DFT results

| Crystal | Space group | System | Theory | Mean NN distance [Å] | Slab thickness between the outermost nuclei [Å] | Shortest nearest-neighbor distance [Å] |
|---|---|---|---|---|---|---|
| TaWMo₂P₄ (112̄0) | P3m1 | 8.1 Å film | r²SCAN | 2.417 | 6.792 | 2.363 |
| SrMgAu₂Zn₂ (112̄0) | P3̄m1 | 4.5 Å film | r²SCAN | 2.747 | 2.669 | 2.611 |